Q: What does PBEsol ΔSCF on HSE06 geometries give for an added O atom (bonded to 2 Si at 1.61 to 1.65 Å with an angle of 138°; 0.7 Å into the Si from the interface) at interstitial O (charge 0; 0.7 Å into the Si from the interface) in a stack of SiO2 on Si(110) (remark: atoms' shifts narrowly missed their lab check; one small model of the interface; includes this model's interface dipole)?
A: The O 1s BE shift (reference: mean peak position inside the amorphous SiO<sub>2</sub>, defect absent) is -1.48 eV, the O 1s initial-state shift with respect to the average binding energy in the interior of the amorphous SiO<sub>2</sub> without the defect is -0.11 eV and the core-hole relaxation contribution to the O 1s chemical shift vs. the defect-free a-SiO<sub>2</sub> interior average is -1.37 eV.

Q: What does PBE0-D3(BJ)/SMD//B3LYP-D4 with 12 explicit outer waters give for the aqueous deprotonation reaction [Pt(C<sub>2</sub>H<sub>4</sub>NO<sub>2</sub>)(H<sub>2</sub>O)<sub>2</sub>]⁺ → [Pt(C<sub>2</sub>H<sub>4</sub>NO<sub>2</sub>)(OH)(H<sub>2</sub>O)] + H⁺ (ligand, in any protonation state: glycinate) (remark: the same calculation in ωB97M-V/SMD missed its lab check; the method's mean absolute error on like measurements is 2.2 log units)?
A: The −log K<sub>a</sub> at 25 °C is 4.3.

Q: What does r²SCAN+rVV10 give for polar orthorhombic (Pca21) ZrO2 with Nd on 6.25% of the cation sites and compensating vacancies on 1.56% of the O sites ((111) film at +2% biaxial strain, one quasi-random Zr30Nd2O63 cell, single domain, axis 1 the long one and 3 along the polarization as counted from fluorite)?
A: The frozen-ion piezoelectric constant e33 is 0.58 C/m², the internal-relaxation part of the piezoelectric stress coefficient e33 is -2.40 C/m² and the clamped-ion elastic stiffness constant c33 is 398 GPa.

Task: estimate the DD-PBE0 on HSE06 geometries result for the (La<sub>Zr</sub>–H<sub>i</sub>) defect complex in monoclinic ZrO<sub>2</sub> (charge +1, spin 1/2, about C1 symmetry, nucleus: Zr with 7 O at 2.03 to 2.32 Å, 3.95 Å from the atom with the most spin) (remark: a lower, rearranged state exists).
Answer: ⁹¹Zr quadrupole coupling constant C<sub>Q</sub> 24.9 MHz and spin density integrated over the atom's Voronoi cell 0.006 electrons